First-principles data

| Compound | Symmetry | Case | Theory | Result |
|---|---|---|---|---|
| alpha-VSr$_{2}$O$_{4}$ | I4/mmm | - | r²SCAN+U | heat of formation -3.01 eV per atom |
| AlB | R-3m | - | r2SCAN | current spin polarization P (majority minus minority) 0.00 %; smallest principal value of the plasma frequency tensor 9.59 eV; largest principal plasma frequency 9.90 eV; ρλ 7.7 10⁻¹⁶ Ω m²; (ρλ)_min (best transport axis) 7.6 10⁻¹⁶ Ω m²; product of bulk resistivity and mean free path along the least favourable axis 8.0 10⁻¹⁶ Ω m² |
| SnZnCuAgTe$_{4}$ | I-4 | (110) surface | r²SCAN+rVV10 | surface energy 0.49 J/m² |
| Co$_{2}$NbB | P2$_{1}$/c | - | r2SCAN | ratio of the second-largest to the largest principal plasma energy 0.88; solar absorption efficiency of a flat surface 42 %; visible light transmission (VLT) at 10 nm film thickness 14 %; plasmonic quality factor −ε$_{1}$/ε$_{2}$ at 633 nm 0.00; reflectance R at λ = 633 nm 57 %; reflectance difference between polarizations at 633 nm 3 points |
| CaFeO2 | P-421m | - | r2SCAN | heat of formation -2.28 eV per atom |
| OsGe | P213 | temperature: 300, mass of: Os, mass: 101.1 | Boltzmann equation in r²SCAN, with Os's mass set to 101.1 | average lattice thermal conductivity at 300 K (BTE, r2SCAN) with the atomic mass of one element changed 10.84 W/(m·K); lattice thermal conductivity along the most conductive direction at 300 K (BTE, r2SCAN, atomic mass of one element changed) 10.84 W/(m·K); lattice thermal conductivity along the least conductive direction at 300 K (BTE, r2SCAN, one element's atomic mass modified) 10.84 W/(m·K); lattice thermal conductivity anisotropy κ$_{max}$/κ$_{min}$ at 300 K with one element's mass changed (BTE, r2SCAN) 1.00; r2SCAN BTE isotope-pure κ$_{ph}$ at T = 300 K, averaged over directions, with one element assigned a different mass 11.09 W/(m·K); mean relative phonon linewidth at 300 K (BTE, r2SCAN, one element's mass changed) 0.74 % |
| Rb2BaCr2O8 | R-3m | - | r²SCAN+U with independent particles and r²SCAN+U's gap | Abbe coefficient 10.5; spread of the absorption onset energy E$_{onset}$ between polarisations 0.00 eV; high-frequency dielectric constant ε$_{∞}$ in the independent-particle approximation 4.12; α(589 nm) 0.00 per μm; theoretical maximum solar cell efficiency for a film 50 nm thick 1.1 % |
| HfTeO$_{5}$ | C2/c | - | r²SCAN+rVV10 | net magnetic moment μ 0.00 μB/atom |
| D03 Fe$_{3}$Ge | - | - | phonons alone in PBEsol, with the spins held in order, at 300 K | mean free path of conduction electrons at 300 K limited by lattice vibrations alone 14.9 nm; phonon-limited electrical resistivity at 300 K 11.14 micro-ohm cm |
| Mg3V2O8 | Cmce | - | HSE06 | heat of formation -2.68 eV per atom |
| Ni2MnGa | I4/mmm | (100) surface | r2SCAN | surface energy 1.92 J/m² |
| CuTaSi | Pnma | - | r2SCAN | density 10.96 g/cm³; formation energy with respect to competing phases 15 meV/atom; cohesive energy per atom 5.93 eV per atom; Fermi-level density of states 0.09 per eV per atom |